Computed values

| compound | space group | case | method | remark | result |
|---|---|---|---|---|---|
| Ge(111)-Cl surface | - | reaction AsH3(g) + Cl* → AsH2* + HCl(g) (exchange with a surface group; the two bonds swap partners) at a surface Ge atom, 1.25 nm² slab cell | transition-state theory on rev-vdW-DF2//r²SCAN+rVV10 | not checked against measurements | lg(r/s⁻¹) per free surface site, gas → TS, 1 Torr, 300 °C -10.7; lg(r/s⁻¹) per free surface site, gas → TS, 1 Torr, 400 °C -8.9; lg(r/s⁻¹) per free surface site, gas → TS, 1 Torr, 500 °C -7.4 |
| amorphous HfO2 with an unpassivated surface | - | etch step *OH + *OH → *O + H2O(g) (H2O forming from OH and a neighbouring OH; once the site has reacted with 2 HF), lateral cell area of 1.19 nm² | r²SCAN+rVV10 | one patch of a glass that a learned potential made | interatomic O-H distance in the activated complex (bond made by the reaction) 1.07 Å; O-H separation at the saddle point (bond broken in the reaction) 1.46 Å; O-Hf interatomic distance at the saddle point, shorter of two bonds the reaction breaks 2.34 Å; O-Hf interatomic distance at the saddle point, longer of two bonds the reaction breaks 2.46 Å; ω_imag at the TS, lower bound on its absolute value 400 cm-1 |
| CCHCHC adsorbed on Si-terminated C49-TiSi2(021) (axes a < c < b) | - | - | rev-vdW-DF2 | - | net Bader charge of the adsorbate -3.38 e; adsorbate-induced work function change, one adsorbate per 1.36 nm² -0.30 eV; highest harmonic vibrational frequency of the adsorbate 3052 cm-1 |
| the gas-phase ligand exchange SiH2I2 + BH3 → SiH3I + BH2I | - | - | PBE0-D3(BJ)//ωB97X-D3(BJ) | not checked against measurements | ΔHr(T = 298 K) 1.3 kJ/mol |
| quartz (SiO2) | P3221, trigonal | iron interstitial defect (Fe_i), total spin moment of 3 μB in the +1 charge state and 4 μB in the 0 charge state, with a metastable structure in the 0 charge state | HISS | - | mass-weighted displacement ΔQ between charge states +1 and 0 5.08 amu^½ Å; peak atomic displacement for the +1/0 charge-state pair 0.54 Å |
| amorphous InGaZnO4 (cooled at 3 K/ps) | - | In atom (with a share of the trapped electrons; neighbours O at 2.13, 2.15, 2.19 and 2.33 Å; nearest metal Ga at 2.73 Å; 4.96 Å from the defect) at an O vacancy holding one H (charge -1; as H on metal; the missing O was bonded to 3 Ga; nearest metals Ga at 1.9 Å, Ga at 2.4 Å, Ga at 2.5 Å, Ga at 2.7 Å and Zn at 3.4 Å) | HSE06 on r²SCAN geometries | such values missed their lab check, which had only other elements; a learned potential made the glass; it may ionize in a larger cell; metals trap two of the electrons, and in HSE06 such forms are almost never as stable as charge +1; the sign means little, as η is near 1 | nuclear quadrupole interaction constant C_Q(¹¹⁵In) 149 MHz; asymmetry ηQ of the quadrupole coupling tensor 0.96 |
| aqueous cleavage of the Ge-O bond of GeH2(GeH3)-OH (a cluster model of germanium) by F⁻ | - | with 3 extra explicit water molecules and 1 M etchant, via an associative route | ωB97M-V/C-PCM//B3LYP-D4 | this method missed its lab check; the change with temperature is unreliable; rough, as its top isn't a saddle | log10(k_Eyring/s⁻¹) per bond at 80 °C with 1 mol/L etchant -0.9 |
| wurtzite ZnO | - | cobalt on the zinc site (Co_Zn), charge +1, spin 2, about Cs symmetry, nucleus: Zn with 4 O at 1.96 to 2.03 Å, 3.23 Å from the atom with the most spin, mean of 2 alike | PBEsol on HSE06 geometries | not a gapped ground state in this method; the isotropic part lacks core polarization | ⁶⁷Zn isotropic hyperfine interaction A_iso 0.24 MHz; axial component (A∥ − A_iso)/2 of the ⁶⁷Zn hyperfine tensor 0.34 MHz |
| bare TiN(100) | - | reaction aniline → C6H6N* + H* (by C-H scission, with the H going to the surface's N), 1.16 nm² cell | r²SCAN+rVV10 | - | partial charge of the reacting Ti atom at the transition state from Bader analysis 1.87 e; partial charge of the reacting N atom at the transition state from Bader analysis -1.74 e; partial charge of the reacting C atom at the transition state from Bader analysis -0.33 e; partial charge of the reacting H atom at the transition state from Bader analysis 0.36 e |
| acetone adsorbed on Si0.5Ge0.5(100)-(2×1), with one H on each dimer atom | - | coverage 0.82 per nm², intact | ωB97M-V//r²SCAN+rVV10 | not checked against measurements; one random arrangement of the alloy; at best metastable, as a reacted form is lower in r2SCAN+rVV10 | adsorption energy (negative if bound) -0.45 eV |
| gaseous InBr3 | - | name: indium tribromide | ωB97X-D3(BJ) | - | vibrational zero-point energy 0.065 eV |
| wurtzite-type GaN with scandium substituted on 50% of the cation sites | - | (0001)-oriented film at -3% epitaxial strain, biaxial, one Ga24Sc24N48 special quasirandom structure, uniform switching through the hexagonal layered (h-BN-type) phase | LDA | not checked against measurements | ferroelectric switching energy barrier 336.1 meV per formula unit; end-point energy difference of the switching path (final minus initial) at fixed dopant arrangement 0.7 meV per formula unit |
| Σ29 (423)[11-2] symmetric tilt grain boundary in diamond-cubic Si | - | - | r2SCAN | not checked against measurements | grain-boundary energy, γGB 0.788 J m⁻²; boundary excess volume Vxs per unit area 0.16 Å |
| bond scission of adsorbed NHNH that gives NHN* and H* on molybdenum (111) | - | - | r²SCAN+rVV10//rev-vdW-DF2 | not checked against measurements | reaction energy at infinite separation of the adsorbed species -0.52 eV |
| SiO2/GaN (polar faces) | - | O atom (bonded to 3 Si at 1.76 to 1.84 Å; 2.8 Å from the defect's centre; 2.9 Å into the amorphous SiO2 from the interface at the Ga face (0001) of GaN) at an O vacancy (charge +2; 4.4 Å into the amorphous SiO2 from the interface at the Ga face (0001) of GaN) in a stack | HSE06 | one small model of the interface; includes a wider rearrangement of the stack; atoms move off their sites; the defect has rebonded away from its first site | O IAO charge (ground state) -0.83 e |
| clean Ru(0001) | - | diethyl sulfide adsorbed, lateral cell area: 1.01 nm² | r²SCAN+rVV10 | - | adsorption-induced change in cell dipole moment, positive with the positive end outward 0.79 e Å; Φ(with adsorbate) − Φ(without adsorbate) -1.42 eV; zero-point correction to the adsorption energy, ΔE_ZPE 0.00 eV; adsorption entropy ΔS_ads at 250 °C and 1 bar, harmonic approximation -173 J/(mol K) |
| clean W(110) | - | reaction Hf(MeCp)2Me(OMe) → Hf(MeCp)2(OMe)* + Me* (Hf(MeCp)2Me(OMe) = methoxo(methyl)bis(methylcyclopentadienyl)hafnium) at a full inhibitor layer of ethanol (bound by EtOH → C2H5O* + ½ H2; 6.7 per nm²), lateral cell area: 1.48 nm² | optB88-vdW//r²SCAN+rVV10 | not checked against measurements; an unconfirmed saddle; the inhibitors move aside, over an unknown barrier | transition-state level, with the zero of energy at the separated reactants 1.95 eV; transition-state energy relative to the adsorbed state 2.90 eV; ETS(inhibited) − ETS(uninhibited), each at its best site 4.36 eV |
| added Rh atom in a-Ti38B25N37 | - | atom relaxed after insertion at the largest voids, unweighted mean over sites | RPBE on r²SCAN geometries | the same calculation in r2SCAN missed its lab check; a learned potential made the glass; some hops end in hardly any well; single hops understate the barrier to diffusion | smallest single-jump activation barrier 1.02 eV; dissolution energy at the saddle point of the lowest-barrier hop, relative to bulk Rh 1.27 eV |
| fully strained Al0.25Ga0.75N on (0001) GaN | - | Ga atom (bonded to 4 N at 1.92 to 1.95 Å; 3.8 Å from the defect's centre; 4.2 Å into the GaN from the interface at the N face (000-1) of GaN) at interstitial H (charge -1; 5.5 Å into the GaN from the interface at the Ga face (0001) of GaN) in a stack | HSE06 ΔSCF | atoms' shifts narrowly missed their lab check; one small model of the interface; the alloy is an ordered stand-in | Ga 2p binding energy shift referenced to the average in the interior of defect-free GaN -0.48 eV |
| the reaction Al(CH3CH(CH2)CH3)2(Cp)* → Al(CH3CH(CH2)CH3)(Cp)* + CH3CH(CH2)CH3* on Al-terminated γ-TiAl(110) | - | - | harmonic transition-state theory on r²SCAN+rVV10//rev-vdW-DF2 | the same calculation in rev-vdW-DF2 missed its lab check on barriers; the saddle has no imaginary mode on a rigid slab; the slab's lower magnetic state isn't used | log₁₀ of the forward rate constant kf (s⁻¹) at 200 °C 12.4; log₁₀ of the forward rate constant kf (s⁻¹) at 300 °C 12.4; log₁₀ of the forward rate constant kf (s⁻¹) at 400 °C 12.4; log10 kb (s⁻¹ per site, unit coverages) at 300 °C 6.5; log10 of the reactive sticking coefficient at 300 °C -0.1 |
| cubic indium phosphide (InP) | F-43m, cubic | [110] compression with full transverse and shear relaxation | r2SCAN | - | lateral strain ε_lat normal to the plane containing the load axis and [001] at 0.8% longitudinal compressive strain 0.0 %; lateral strain ε_lat normal to the plane containing the load axis and [001] at 2% longitudinal compressive strain 0.0 %; lateral strain ε_lat normal to the plane containing the load axis and [001] at 4% longitudinal compressive strain 0.1 %; lateral strain ε_lat normal to the plane containing the load axis and [001] at 6% longitudinal compressive strain 0.1 %; lateral strain ε_lat normal to the plane containing the load axis and [001] at 8% longitudinal compressive strain 0.2 %; lateral strain ε_lat normal to the plane containing the load axis and [001] at 10% longitudinal compressive strain 0.3 % |
| orthorhombic antipolar HfO2 (space group No. 61, Pbca) containing uncompensated oxygen vacancies on 1.56% of the O sublattice | - | coherent with the polar phase's (001) plane at +2% biaxial strain, in its own energetically preferred orientation, Hf32O63 simulation cell | HSE06 on r²SCAN+rVV10 geometries | not checked against measurements | E_HOMO − E_HOMO(polar Pca2_1 film), anion-aligned -0.07 eV; lowest unoccupied level relative to that of the polar Pca21 film, aligned at the anions -0.07 eV |
| wurtzite GaN | - | iron on the gallium site (Fe_Ga), charge state +1, 4 unpaired electrons | r2SCAN | - | Fe off-centering distance d_off 0.01 Å |
| B-doped ZnO (P63mc, 6.25% of Zn sites substituted, 2.6×10²¹ cm⁻³) | - | regularly spaced neutral dopants, constrained to the pristine r2SCAN cell, no SO coupling | LAK on r²SCAN geometries | the same calculation in HSE06 missed its lab check | calculated energy gap change of the dopant-free host with an equal number of excess electrons in a homogeneous neutralizing background -0.026 eV; upward shift of the absorption onset energy (pristine host, same electron density, uniform neutralising background) 1.948 eV; Drude effective mass of the pure host with as many conduction electrons on a homogeneous positive background 0.579 m_0; Drude plasma frequency of the pristine host with the same electron concentration and a uniform compensating background 2.51 eV |